{"compound": "Ni3Sn-type Ti3In", "system": "sodium on the titanium site (Na_Ti), 1 in 18", "method": "r2SCAN+SOC", "substitutional energy [eV]": 1.95}
{"compound": "hexagonal ZrO", "space_group": "P-62m", "system": "B substituting for O, 1 in 18", "method": "PBEsol", "substitutional energy [eV]": 5.58}
{"compound": "LaYAuSi3", "space_group": "Fmmm", "system": "cadmium on the gold site (Cd_Au), 1 in 4", "method": "rMS-RPBEl", "remark": "doubtful: it includes the strain energy of another functional's geometry", "substitutional energy [eV]": 1.86}
{"compound": "Ti3IrCo2 (10-10)", "space_group": "P-3m1", "system": "11.0 Å film", "method": "r²SCAN", "remark": "doubtful", "workfunction [eV]": 3.91}
{"compound": "ScNb2Si2", "space_group": "P4/mbm", "system": "neutral niobium-site vacancy (V_Nb), 30-atom cell", "method": "HSE12+SOC", "DOS near E_F (about ±0.4 eV) [states/eV per atom]": 0.363}
{"compound": "Ba2PdO3 (001)", "space_group": "Immm", "system": "19.8 Å film", "method": "r²SCAN", "electron affinity χ [eV]": 2.10}
{"compound": "TiIrNi2Ge2", "space_group": "P4mm", "method": "r²SCAN", "DOS near E_F (about ±0.4 eV) [states/eV per atom]": 0.901}
{"compound": "Co8NiAg", "space_group": "P3m1", "system": "platinum on the cobalt site (Pt_Co) (site 5 of 8), 4.17% Pt", "method": "r²SCAN", "unit-cell parameter a [Å]": 2.543, "unit-cell parameter c [Å]": 20.70, "doped-site bond distance d_avg, averaged over the 12 nearest neighbours [Å]": 2.547, "relative change in volume per atom [%]": 1.649}
{"compound": "NiAlS2", "space_group": "I-42d", "method": "r²SCAN", "DOS near E_F (about ±0.4 eV) [states/eV per atom]": 0.434, "degree of spin polarisation around E_F [%]": -97.97, "maximum local spin moment [μ_B]": 0.879}
{"compound": "Zn4Al (10-11)", "space_group": "R-3m", "system": "9.6 Å film", "method": "LDA", "remark": "doubtful", "DOS near E_F (about ±0.2 eV) [states/eV per atom]": 0.298}
{"compound": "MoSn4S10", "space_group": "C2/m", "method": "r2SCAN+rVV10", "unit-cell parameter a [Å]": 6.321, "lattice parameter b [Å]": 18.30, "unit-cell parameter c [Å]": 5.820, "calculated density [g/cm³]": 4.397, "mean nearest-neighbor separation [Å]": 2.519, "conventional unit-cell parameter β [degrees]": 90.05}
{"compound": "CoO8Cl2", "system": "Br substituting for Cl in a sheet, 1 in 6", "method": "r2SCAN+rVV10", "M_tot per cell [μ_B]": 9, "maximum local spin moment [μ_B]": 2.644}
{"compound": "BaPt2Ga2", "space_group": "P4/nmm", "method": "LDA", "remark": "doubtful: it includes the strain energy of another functional's geometry", "formation enthalpy [eV per atom]": -0.81}
{"compound": "Fe2Ru3Co4Ni", "space_group": "Pm", "method": "MACE-MPA-0 (machine-learned potential)", "bulk modulus [GPa]": 213}
{"compound": "HfPo", "space_group": "P63/mmc", "lab value": "a = 4.058, c = 6.717 Å (NiAs type, 298 K)", "method": "r²SCAN", "unit-cell parameter a [Å]": 3.760, "unit-cell parameter c [Å]": 8.291}
{"compound": "AgCu", "space_group": "R-3m", "method": "vdW-DF-cx", "volume [Å³/atom]": 14.5}